Task: estimate the LDA result for Ba2HgO2Br2 in C2/m (remark: doubtful).
Answer: hole effective mass (harmonic mean over directions) 2.862 m_0

Task: estimate the r2SCAN result for CdZn4S3Se2 in R3m.
Answer: hole effective mass (harmonic mean over directions) 0.480 m_0